Relaxed structures from a DFT study of these cases, among others:
- MoO2Cl2 adsorbed on a full inhibitor layer of (dimethylamino)dimethyl(octyl)silane (bound by SiMe2(nOct)(NMe2) → SiC12H28N* + ½ H2; 2.6 per nm²) on bare Mo(110)
- the reaction MoO2Cl2 → MoOCl2* + O* at a full inhibitor layer of (dimethylamino)dimethyl(octyl)silane (bound by SiMe2(nOct)(NMe2) → SiC12H28N* + ½ H2; 2.6 per nm²) on bare Mo(110)
- the reaction [C12H28NSi]* + MoO2Cl2 → Cl* + [C12H28NSi]MoO2Cl* at a full inhibitor layer of (dimethylamino)dimethyl(octyl)silane (bound by SiMe2(nOct)(NMe2) → SiC12H28N* + ½ H2; 2.6 per nm²) on bare Mo(110)
- the reaction MoO2Cl2 → MoO2Cl* + Cl* at a full inhibitor layer of (dimethylamino)dimethyl(octyl)silane (bound by SiMe2(nOct)(NMe2) → SiC12H28N* + ½ H2; 2.6 per nm²) on bare Mo(110)
- MoO2Cl2 adsorbed on a full inhibitor layer of (dimethylamino)dimethyl(octyl)silane (bound by SiMe2(nOct)(NMe2) → SiC12H28N* + ½ H2; 2.6 per nm²), less one molecule per cell, on bare Mo(110)
- the reaction MoO2Cl2 → MoO2Cl* + Cl* at a full inhibitor layer of (dimethylamino)dimethyl(octyl)silane (bound by SiMe2(nOct)(NMe2) → SiC12H28N* + ½ H2; 2.6 per nm²), less one molecule per cell, on bare Mo(110)
- the reaction MoO2Cl2 → MoOCl2* + O* at a full inhibitor layer of (dimethylamino)dimethyl(octyl)silane (bound by SiMe2(nOct)(NMe2) → SiC12H28N* + ½ H2; 2.6 per nm²), less one molecule per cell, on bare Mo(110)
- the reaction MoO2Cl2 → MoO2Cl2* (between the inhibitors) at a full inhibitor layer of (dimethylamino)dimethyl(octyl)silane (bound by SiMe2(nOct)(NMe2) → SiC12H28N* + ½ H2; 2.6 per nm²), less one molecule per cell, on bare Mo(110)

They can include metastable forms and reference structures, such as a clean host or a free molecule. Learned potentials proposed many of the starting structures, and made any amorphous part.

A slab (C48Cl2H112Mo89N4O2Si4), relaxed in r2SCAN+rVV10 with the first 44 atoms held:
261
Lattice="12.9631 0 0 -6.1003 11.8623 0 0 0 32.5" pbc="T T F"
Mo 6.482 0 6
Mo 9.15 0.539 6
Mo 11.819 1.078 6
Mo 1.525 1.618 6
Mo 4.194 2.157 6
Mo 6.863 2.696 6
Mo 9.532 3.235 6
Mo -0.762 3.774 6
Mo 1.906 4.314 6
Mo 4.575 4.853 6
Mo 7.244 5.392 6
Mo -3.05 5.931 6
Mo -0.381 6.47 6
Mo 2.288 7.01 6
Mo 4.957 7.549 6
Mo 7.625 8.088 6
Mo -2.669 8.627 6
Mo 0 9.166 6
Mo 2.669 9.706 6
Mo 5.338 10.245 6
Mo -4.957 10.784 6
Mo -2.288 11.323 6
Mo 0 0 8.223
Mo 2.669 0.539 8.223
Mo 5.338 1.078 8.223
Mo 8.007 1.618 8.223
Mo 10.676 2.157 8.223
Mo 0.381 2.696 8.223
Mo 3.05 3.235 8.223
Mo 5.719 3.774 8.223
Mo 8.388 4.314 8.223
Mo -1.906 4.853 8.223
Mo 0.763 5.392 8.223
Mo 3.431 5.931 8.223
Mo 6.1 6.47 8.223
Mo 8.769 7.01 8.223
Mo -1.525 7.549 8.223
Mo 1.144 8.088 8.223
Mo 3.813 8.627 8.223
Mo 6.482 9.166 8.223
Mo -3.813 9.706 8.223
Mo -1.144 10.245 8.223
Mo 1.525 10.784 8.223
Mo 4.194 11.323 8.223
Mo 11.796 1.064 10.441
Mo 4.196 2.155 10.437
Mo 9.496 3.243 10.422
Mo -0.766 3.753 10.432
Mo -0.396 6.474 10.437
Mo 7.625 8.116 10.408
Mo -0.008 9.175 10.449
Mo -4.928 10.766 10.428
Mo 9.133 0.518 10.461
Mo 1.523 1.591 10.491
Mo 6.869 2.678 10.474
Mo 1.898 4.316 10.488
Mo 4.595 4.84 10.457
Mo 7.253 5.409 10.461
Mo 9.897 5.924 10.457
Mo 2.261 6.986 10.476
Mo 4.939 7.527 10.462
Mo -2.646 8.632 10.476
Mo 2.675 9.693 10.455
Mo 5.337 10.252 10.465
Mo -2.282 11.331 10.482
Mo 0.365 11.833 10.454
Mo 10.633 2.073 12.533
Mo 7.983 1.646 12.617
Mo 3.054 3.242 12.61
Mo 5.752 3.916 12.631
Mo -1.943 4.807 12.55
Mo 6.188 6.57 12.557
Mo 8.848 6.953 12.614
Mo -1.469 7.557 12.588
Mo 1.133 7.982 12.592
Mo 3.815 8.655 12.563
Mo 6.514 9.175 12.578
Mo -3.823 9.739 12.571
Mo 1.463 10.819 12.556
Mo 6.756 11.807 12.61
Mo 2.55 0.515 12.671
Mo 5.299 1.041 12.681
Mo 0.295 2.608 12.739
Mo 0.749 5.273 12.721
Mo 8.367 4.242 12.759
Mo -1.205 10.218 12.769
Mo 4.162 11.195 12.762
Mo 3.367 5.932 12.858
O 5.153 5.513 13.848
O 1.937 2.133 13.941
C 12.08 1.273 14.301
C -2.535 6.386 14.331
C 6.768 0.452 14.378
H 10.95 1.523 14.39
Cl 4.734 2.768 14.464
H -1.908 5.433 14.488
C 2.785 7.533 14.461
H 1.307 11.38 14.515
Mo 1.745 4.1 14.637
H 1.674 7.733 14.576
H 3.196 8.572 14.551
H 7.457 1.261 14.745
H -0.385 2.219 14.652
H -1.832 7.149 14.737
H 4.911 8.745 14.867
H 6.427 9.611 15.034
N 8.582 4.407 15.192
H 7.131 7.339 15.213
N -1.148 10.286 15.219
H 9.196 2.407 15.325
H -0.576 8.273 15.315
H -2.869 9.084 15.269
N 4.73 10.846 15.251
H 10.53 3.551 15.416
C 5.398 9.549 15.418
H -3.184 10.818 15.369
H 6.533 4.839 15.472
H 0.184 6.556 15.55
H 0.748 9.402 15.455
H 2.809 10.04 15.583
H 6.973 3.142 15.671
C 9.496 3.379 15.722
Si 9.206 6.027 15.681
C -0.286 9.225 15.747
C -2.515 10.025 15.701
Si 5.62 -0.001 15.805
H 2.929 11.783 15.761
Si 11.936 0.303 15.904
H 3.345 1.132 15.917
C 7.29 4.166 15.859
H 5.425 6.61 16.043
C 7.869 7.273 16.013
C 3.443 10.845 15.951
H 8.313 8.266 16.116
H -5.142 10.714 16.079
Si 3.038 6.878 16.205
H 4.64 5.101 16.266
N 1.816 5.585 16.445
Cl 0.548 2.921 16.49
C 0.449 6.138 16.52
H 5.458 9.241 16.468
C 4.212 0.961 16.553
H -0.244 5.328 16.736
C 4.68 6.119 16.669
H 9.444 3.354 16.813
H -0.355 9.166 16.84
H -2.553 9.947 16.797
C -5.737 11.262 16.815
H 4.539 1.926 16.939
H 7.388 4.285 16.949
H 9.886 1.265 17.032
H 7.386 7.024 16.959
H 3.557 10.726 17.035
H 7.807 1.527 17.198
H 1.843 0.879 17.269
C 10.932 1.119 17.273
H -2.152 5.064 17.34
H 0.37 6.899 17.304
H -1.85 7.62 17.286
H 1.764 8.787 17.286
H 1.363 10.891 17.268
H 3.905 0.364 17.416
C -2.972 5.787 17.391
H 6.676 10.493 17.377
C 0.531 11.587 17.392
C 2.627 8.168 17.521
H 11.357 2.08 17.553
H 2.937 4.24 17.662
H 3.475 8.83 17.681
C 1.311 0.092 17.792
C 2.136 4.972 17.766
C 7.166 1.048 17.95
C -2.456 7.081 18.022
H 5.904 8.111 17.977
H 6.344 1.752 18.118
H 9.24 5.328 18.051
H 6.112 5.453 18.102
C 5.207 6.072 18.118
H -0.134 11.127 18.136
H -4.035 11.216 18.101
H 10.971 0.467 18.151
H 1.264 4.463 18.161
H -3.291 7.752 18.261
H 2.444 5.734 18.486
H 2.429 7.688 18.483
H -0.059 1.414 18.81
H 9.146 2.657 18.836
H 4.517 5.54 18.777
C 5.589 7.411 18.759
H -0.391 8.557 18.765
H 8.766 0.185 19.102
C 0.73 0.704 19.059
H 2.253 2.185 19.134
H -0.876 6.064 19.06
C 7.963 0.919 19.243
H 4.725 7.875 19.244
H 7.542 6.708 19.337
C -1.598 6.864 19.267
H 7.661 9.166 19.274
C 8.563 2.252 19.672
C -0.835 8.123 19.669
H -5.824 11.793 19.694
C 1.807 1.462 19.826
C 6.726 7.303 19.77
H 1.454 9.491 19.831
H 7.757 2.976 19.855
H 7.32 0.517 20.035
H -1.529 8.883 20.049
H 2.616 0.78 20.122
H 3.366 3.784 20.121
H -2.215 6.498 20.095
C 7.274 8.666 20.173
H 10.867 3.697 20.301
H 0.901 7.044 20.302
H 6.456 9.3 20.539
H -3.508 10.324 20.534
H 3.758 10.234 20.561
H 0.465 2.861 20.743
H 2.078 4.807 20.728
H 6.392 6.752 20.658
C 0.295 7.887 20.663
H 10.206 1.378 20.753
C 1.198 9.104 20.826
C 9.468 2.179 20.894
H -3.817 7.891 20.899
C 2.902 4.153 21.041
C 1.272 2.184 21.056
C 10.199 3.492 21.149
H 2.973 7.937 21.115
H 9.474 4.317 21.164
H 4.311 5.797 21.239
C 8.377 8.605 21.221
H 0.652 9.911 21.33
C -3.933 9.958 21.476
H -0.103 7.574 21.635
C 2.488 8.805 21.579
C 3.454 9.982 21.581
H 0.808 1.45 21.726
H 8.881 1.901 21.778
C 2.322 2.982 21.827
H -0.454 4.93 21.798
C 3.924 4.962 21.828
H -4.703 10.686 21.758
H 2.991 10.874 22.011
H 3.136 2.313 22.134
H 4.776 4.341 22.121
H 7.97 8.209 22.16
H 4.357 9.765 22.155
H -2.067 9.199 22.282
C 11.003 3.51 22.442
H -1.279 2.653 22.455
C -2.854 9.911 22.548
C -1.166 4.797 22.618
H -1.827 5.668 22.619
H 2.256 8.504 22.607
H 3.485 5.376 22.738
H -2.385 10.887 22.691
H 1.876 3.367 22.752
H 10.323 3.374 23.29
H -3.269 9.596 23.509
H -0.604 4.803 23.554

A slab (C48Cl2H112Mo89N4O2Si4), relaxed in r2SCAN+rVV10 with the first 44 atoms held:
261
Lattice="12.9631 0 0 -6.1003 11.8623 0 0 0 32.5" pbc="T T F"
Mo 6.482 0 6
Mo 9.15 0.539 6
Mo 11.819 1.078 6
Mo 1.525 1.618 6
Mo 4.194 2.157 6
Mo 6.863 2.696 6
Mo 9.532 3.235 6
Mo -0.762 3.774 6
Mo 1.906 4.314 6
Mo 4.575 4.853 6
Mo 7.244 5.392 6
Mo -3.05 5.931 6
Mo -0.381 6.47 6
Mo 2.288 7.01 6
Mo 4.957 7.549 6
Mo 7.625 8.088 6
Mo -2.669 8.627 6
Mo 0 9.166 6
Mo 2.669 9.706 6
Mo 5.338 10.245 6
Mo -4.957 10.784 6
Mo -2.288 11.323 6
Mo 0 0 8.223
Mo 2.669 0.539 8.223
Mo 5.338 1.078 8.223
Mo 8.007 1.618 8.223
Mo 10.676 2.157 8.223
Mo 0.381 2.696 8.223
Mo 3.05 3.235 8.223
Mo 5.719 3.774 8.223
Mo 8.388 4.314 8.223
Mo -1.906 4.853 8.223
Mo 0.763 5.392 8.223
Mo 3.431 5.931 8.223
Mo 6.1 6.47 8.223
Mo 8.769 7.01 8.223
Mo -1.525 7.549 8.223
Mo 1.144 8.088 8.223
Mo 3.813 8.627 8.223
Mo 6.482 9.166 8.223
Mo -3.813 9.706 8.223
Mo -1.144 10.245 8.223
Mo 1.525 10.784 8.223
Mo 4.194 11.323 8.223
Mo 1.51 1.602 10.45
Mo 4.164 2.165 10.432
Mo 6.862 2.668 10.447
Mo 9.517 3.247 10.44
Mo 4.596 4.839 10.443
Mo 7.601 8.104 10.416
Mo -4.939 10.769 10.421
Mo 6.472 0.001 10.471
Mo 9.15 0.528 10.47
Mo 11.803 1.06 10.462
Mo -0.751 3.772 10.469
Mo 1.907 4.338 10.486
Mo 7.253 5.409 10.469
Mo -3.049 5.947 10.468
Mo -0.383 6.466 10.49
Mo 2.261 6.996 10.46
Mo 4.941 7.521 10.47
Mo -2.657 8.611 10.479
Mo -0.021 9.172 10.461
Mo 2.681 9.7 10.459
Mo 5.34 10.254 10.459
Mo -2.281 11.334 10.464
Mo 3.031 3.207 12.54
Mo 3.858 8.648 12.547
Mo -3.846 9.691 12.533
Mo 12.896 0.036 12.609
Mo 2.677 0.529 12.587
Mo 5.431 1.096 12.618
Mo 8.048 1.648 12.643
Mo 10.649 2.113 12.596
Mo 0.411 2.701 12.596
Mo 5.673 3.771 12.591
Mo 8.387 4.252 12.557
Mo -1.931 4.863 12.62
Mo 6.211 6.527 12.568
Mo 1.123 8.045 12.601
Mo 6.51 9.187 12.584
Mo 1.487 10.804 12.592
Mo 3.372 5.96 12.708
Mo 8.833 6.969 12.687
Mo -1.493 7.591 12.677
Mo -1.235 10.227 12.683
Mo 0.745 5.282 12.771
Mo 4.184 11.215 12.764
C -0.691 1.486 14.315
C 2.715 7.472 14.322
H 1.992 8.38 14.345
C 6.937 0.566 14.37
H 11.372 2.219 14.421
Cl 5.196 5.413 14.516
C -2.732 6.506 14.545
H 1.257 11.373 14.543
H 3.196 1.158 14.585
H -3.771 11.402 14.649
H 7.765 1.236 14.745
H 0.11 2.151 14.728
H -2.331 5.456 14.681
H -1.807 7.139 14.727
H 3.62 7.999 14.699
H 5.107 8.833 14.93
H 6.51 9.898 15.005
C 3.097 0.188 15.129
H 1.724 3.047 15.131
H 3.094 4.154 15.054
H 8.975 4.094 15.249
N 4.672 10.906 15.229
N -1.721 11.365 15.194
H 4.534 2.694 15.312
H 7.412 4.951 15.347
N 1.224 5.099 15.323
H 8.303 8.823 15.325
H -2.539 9.45 15.351
C 5.516 9.715 15.431
C 2.141 3.968 15.551
H 7.108 7.571 15.576
H 2.865 9.89 15.6
H -0.512 3.959 15.677
H 0.01 7.96 15.662
Si 11.736 0.464 15.78
Si 5.701 0.571 15.771
C 8.169 4.426 15.923
Si 2.034 6.623 15.852
C -1.901 10.125 15.934
H -0.678 5.683 16.019
C 7.981 8.048 16.029
C 3.439 10.718 16.019
H 2.824 11.612 15.98
H 2.701 0.457 16.114
C -0.003 4.835 16.091
H -0.938 9.644 16.076
H 9.763 1.913 16.218
C 5.002 2.234 16.181
Si 9.377 6.864 16.22
H 7.725 3.536 16.373
H 5.763 2.921 16.546
C 0.739 7.8 16.46
H 5.636 9.468 16.494
H -5.219 11.157 16.485
H 2.341 3.809 16.617
H 1.227 8.759 16.655
C 10.601 1.52 16.798
H 4.063 5.634 16.848
H -2.371 10.288 16.915
H 1.225 1.791 16.974
H 4.269 2.147 16.989
H 10.6 4.35 16.979
N 8.71 5.317 16.989
H 7.687 8.494 16.978
C -5.975 11.781 16.97
H -1.718 8.175 17.072
H 3.665 10.49 17.071
H 11.177 2.367 17.171
H 0.213 4.645 17.154
C 3.281 6.305 17.215
H 0.856 10.817 17.224
H 3.806 7.256 17.384
H 0.235 7.497 17.372
C 0.244 11.712 17.391
C -2.42 7.497 17.544
H 10.217 0.986 17.667
C 0.788 1.093 17.699
C 9.781 4.55 17.674
H 6.511 11.129 17.717
H 7.992 1.2 17.809
H -1.79 6.681 17.911
H -0.641 11.353 17.936
H 9.368 3.597 18.002
H 2.638 0.083 18.193
H 0.03 1.669 18.24
O 5.926 4.342 18.229
C 7.093 0.824 18.311
H 2.294 4.779 18.416
Mo 6.998 5.669 18.392
O 6.324 7.245 18.365
H -3.604 9.103 18.394
H 6.47 1.703 18.514
H 10.144 5.079 18.547
C 2.803 5.737 18.57
C 1.861 0.675 18.698
H 3.031 2.49 18.675
C -3.058 8.217 18.737
H 2.491 8.562 18.71
H 0.885 6.653 19.023
H 3.702 5.482 19.14
H -3.8 7.583 19.231
H -1.276 9.298 19.293
H 1.417 0.003 19.44
C 2.508 1.859 19.404
H 9.466 2.132 19.355
C 1.897 6.616 19.439
H 2.016 11.157 19.435
H 4.394 9.934 19.506
C 7.467 0.157 19.636
C 2.407 8.037 19.671
H 1.724 2.492 19.841
H 4.477 7.465 19.834
C -2.014 8.635 19.768
H -1.499 3.425 19.915
H 10.137 0.641 19.99
H 4.213 0.733 20.084
H -1.456 7.746 20.091
H 0.448 11.606 20.07
C 9.535 1.52 20.258
Cl 8.247 5.36 20.348
H 1.663 8.597 20.251
H 6.309 11.413 20.319
H 4.876 3.077 20.4
H 1.793 6.119 20.411
C 3.755 8.079 20.379
C 3.479 1.44 20.497
H -0.722 1.98 20.539
H 6.395 8.888 20.514
C 4.336 9.48 20.507
C 8.138 1.07 20.66
H -3.178 10.205 20.669
H 7.515 1.956 20.828
C -1.344 2.836 20.83
C -2.614 9.32 20.988
C 4.217 2.606 21.14
C 5.725 9.494 21.133
H 3.659 10.119 21.091
H 2.927 0.885 21.266
C 10.268 2.326 21.32
C 6.281 10.902 21.286
H 3.493 3.378 21.437
H 3.654 7.632 21.376
H 0.358 4.026 21.483
H -3.342 8.644 21.454
H 8.193 0.545 21.622
H 9.647 3.177 21.622
H -0.864 10.437 21.554
H 7.297 10.899 21.691
C -0.607 3.679 21.86
C -1.565 9.728 22.014
H 5.657 11.505 21.951
H 5.686 1.353 22.075
H -1.194 4.559 22.134
H 5.684 9.006 22.113
H 10.413 1.713 22.218
H 6.544 3.725 22.228
H -0.968 8.849 22.289
C 5.025 2.18 22.359
H -0.422 3.107 22.772
C 5.844 3.313 22.959
H -2.743 11.233 23.001
H 4.343 1.772 23.114
H 5.196 4.13 23.286
C -2.15 10.35 23.273
H -2.852 9.645 23.735
H 6.42 2.979 23.825
H -0.384 11.442 23.82
C -1.093 10.753 24.293
H -0.514 9.867 24.577
H 3.856 0.442 25.275
C -1.687 11.401 25.535
H -2.379 10.722 26.039
H -0.915 11.683 26.252

A slab (C48Cl2H112Mo89N4O2Si4, net moment 1 μB), relaxed in r2SCAN+rVV10 with the first 44 atoms held:
261
Lattice="12.9631 0 0 -6.1003 11.8623 0 0 0 32.5" pbc="T T F"
Mo 6.482 0 6
Mo 9.15 0.539 6
Mo 11.819 1.078 6
Mo 1.525 1.618 6
Mo 4.194 2.157 6
Mo 6.863 2.696 6
Mo 9.532 3.235 6
Mo -0.762 3.774 6
Mo 1.906 4.314 6
Mo 4.575 4.853 6
Mo 7.244 5.392 6
Mo -3.05 5.931 6
Mo -0.381 6.47 6
Mo 2.288 7.01 6
Mo 4.957 7.549 6
Mo 7.625 8.088 6
Mo -2.669 8.627 6
Mo 0 9.166 6
Mo 2.669 9.706 6
Mo 5.338 10.245 6
Mo -4.957 10.784 6
Mo -2.288 11.323 6
Mo 0 0 8.223
Mo 2.669 0.539 8.223
Mo 5.338 1.078 8.223
Mo 8.007 1.618 8.223
Mo 10.676 2.157 8.223
Mo 0.381 2.696 8.223
Mo 3.05 3.235 8.223
Mo 5.719 3.774 8.223
Mo 8.388 4.314 8.223
Mo -1.906 4.853 8.223
Mo 0.763 5.392 8.223
Mo 3.431 5.931 8.223
Mo 6.1 6.47 8.223
Mo 8.769 7.01 8.223
Mo -1.525 7.549 8.223
Mo 1.144 8.088 8.223
Mo 3.813 8.627 8.223
Mo 6.482 9.166 8.223
Mo -3.813 9.706 8.223
Mo -1.144 10.245 8.223
Mo 1.525 10.784 8.223
Mo 4.194 11.323 8.223
Mo 4.164 2.165 10.432
Mo 6.862 2.668 10.447
Mo 9.517 3.246 10.439
Mo 4.597 4.839 10.442
Mo 7.601 8.103 10.417
Mo -4.939 10.768 10.421
Mo 6.473 0.001 10.47
Mo 9.15 0.529 10.47
Mo 11.803 1.06 10.463
Mo 1.51 1.602 10.451
Mo -0.752 3.774 10.47
Mo 1.907 4.338 10.486
Mo 7.253 5.409 10.468
Mo -3.049 5.947 10.469
Mo -0.382 6.467 10.49
Mo 2.262 6.996 10.46
Mo 4.941 7.521 10.47
Mo -2.658 8.61 10.479
Mo -0.021 9.172 10.462
Mo 2.681 9.701 10.458
Mo 5.34 10.253 10.46
Mo -2.281 11.335 10.464
Mo 3.031 3.207 12.54
Mo 3.858 8.648 12.548
Mo -3.845 9.69 12.533
Mo 12.895 0.034 12.609
Mo 2.678 0.529 12.587
Mo 5.431 1.096 12.618
Mo 8.048 1.649 12.644
Mo 10.648 2.113 12.597
Mo 0.413 2.701 12.596
Mo 5.674 3.77 12.592
Mo 8.387 4.253 12.554
Mo -1.931 4.862 12.618
Mo 6.211 6.528 12.57
Mo 1.122 8.045 12.601
Mo 6.511 9.185 12.585
Mo 1.486 10.805 12.592
Mo 3.372 5.959 12.709
Mo 8.834 6.967 12.69
Mo -1.493 7.592 12.678
Mo -1.232 10.225 12.677
Mo 0.745 5.283 12.768
Mo 4.185 11.215 12.763
C -0.692 1.489 14.315
C 2.712 7.472 14.324
H 1.982 8.375 14.348
C 6.933 0.565 14.372
H 11.374 2.227 14.418
Cl 5.198 5.41 14.519
H 1.256 11.373 14.543
H 3.199 1.169 14.588
C -2.734 6.514 14.56
H 7.762 1.238 14.743
H 0.113 2.151 14.727
H -2.336 5.464 14.693
H -1.805 7.144 14.734
H 3.617 8.006 14.695
H -3.774 11.418 14.653
H 5.102 8.836 14.947
H 6.505 9.902 15.011
C 3.093 0.203 15.136
H 1.723 3.045 15.139
H 3.094 4.149 15.063
N 4.668 10.91 15.235
N -1.729 11.375 15.209
H 4.544 2.701 15.331
H 8.973 4.121 15.262
N 1.227 5.097 15.336
H 8.281 8.817 15.33
H 7.403 4.957 15.38
H -2.555 9.464 15.353
C 5.512 9.721 15.442
C 2.141 3.965 15.561
H 7.095 7.568 15.615
H 2.862 9.893 15.603
H -0.513 3.962 15.68
H 0.016 7.964 15.674
Si 11.729 0.472 15.778
Si 5.702 0.57 15.776
C 8.171 4.436 15.947
Si 2.038 6.622 15.854
C -1.913 10.133 15.94
H -0.675 5.686 16.026
C 3.434 10.723 16.02
H 2.817 11.616 15.976
H 2.693 0.476 16.118
C -0.003 4.835 16.099
C 7.973 8.051 16.05
H -0.952 9.646 16.077
H 9.758 1.926 16.207
C 5.015 2.237 16.196
Si 9.383 6.881 16.23
H 7.744 3.538 16.396
C 0.743 7.796 16.473
H 5.635 9.482 16.506
H -5.23 11.166 16.498
H 5.787 2.917 16.553
H 2.341 3.803 16.627
H 1.232 8.753 16.677
C 10.591 1.53 16.792
H 4.07 5.637 16.843
H -2.382 10.292 16.923
H 1.216 1.8 16.982
H 4.288 2.153 17.011
H 10.605 4.362 16.992
N 8.718 5.327 17.013
H 7.694 8.512 16.996
C -5.988 11.793 16.978
H -1.713 8.189 17.092
H 3.656 10.5 17.075
H 11.17 2.374 17.168
H 0.208 4.641 17.163
C 3.291 6.306 17.216
H 0.863 10.809 17.216
H 3.815 7.258 17.383
H 0.237 7.486 17.381
C 0.248 11.7 17.392
C -2.422 7.516 17.562
H 10.201 0.996 17.659
C 0.776 1.104 17.707
C 9.792 4.561 17.693
H 6.493 11.145 17.725
H 7.988 1.195 17.815
H -1.797 6.7 17.937
H -0.634 11.333 17.936
H 9.383 3.607 18.024
H 2.619 0.086 18.206
H 0.017 1.684 18.245
C 7.095 0.806 18.318
O 5.979 4.318 18.29
H 2.309 4.779 18.418
Mo 7.035 5.656 18.435
O 6.335 7.216 18.389
H -3.593 9.14 18.394
H 6.467 1.679 18.533
H 10.161 5.093 18.562
C 2.819 5.736 18.572
C 1.845 0.684 18.709
H 3.022 2.493 18.681
C -3.066 8.244 18.746
H 2.516 8.559 18.723
H 0.903 6.654 19.029
H 3.718 5.481 19.141
H -3.828 7.625 19.229
H -1.279 9.298 19.33
C 2.498 1.865 19.413
H 9.469 2.115 19.358
C 1.914 6.613 19.445
H 2.039 11.14 19.425
H 1.396 0.015 19.452
H 4.42 9.926 19.539
C 7.482 0.132 19.635
C 2.426 8.032 19.683
C -2.034 8.646 19.793
H 1.719 2.502 19.852
H -1.49 3.402 19.915
H 4.493 7.455 19.856
H 10.152 0.631 19.995
H 4.202 0.733 20.087
H -1.494 7.748 20.124
H 0.469 11.568 20.07
C 9.542 1.505 20.263
H 1.681 8.593 20.26
H 4.87 3.076 20.402
Cl 8.27 5.396 20.398
H 1.809 6.112 20.416
C 3.771 8.069 20.399
H 6.322 11.404 20.379
C 3.471 1.442 20.503
C 4.353 9.468 20.537
H -0.712 1.972 20.57
H 6.414 8.878 20.553
C 8.148 1.044 20.663
H -3.195 10.228 20.676
H 7.518 1.925 20.836
C -1.342 2.829 20.84
C -2.643 9.339 21.004
C 4.213 2.606 21.146
H 3.673 10.106 21.118
C 5.738 9.477 21.174
H 2.92 0.888 21.273
C 10.268 2.318 21.325
C 6.293 10.885 21.342
H 3.492 3.378 21.446
H 3.662 7.617 21.394
H 0.344 4.043 21.49
H -3.383 8.671 21.463
H 8.207 0.515 21.623
H 9.643 3.168 21.62
H -0.894 10.446 21.589
H 7.307 10.879 21.748
C -0.622 3.694 21.864
C -1.604 9.741 22.042
H 5.666 11.481 22.011
H 5.682 1.347 22.073
H -1.219 4.573 22.119
H 5.693 8.979 22.148
H 10.409 1.709 22.226
H 6.553 3.712 22.214
H -1.015 8.859 22.324
C 5.027 2.178 22.36
H -0.44 3.138 22.787
C 5.856 3.307 22.952
H -2.788 11.252 23.013
H 4.348 1.774 23.121
H 5.216 4.13 23.28
C -2.2 10.369 23.294
H 6.436 2.972 23.814
H -2.908 9.666 23.752
H -0.436 11.457 23.852
C -1.151 10.772 24.322
H -0.577 9.886 24.616
H 3.793 0.469 25.286
C -1.754 11.429 25.555
H -2.452 10.754 26.057
H -0.987 11.712 26.278
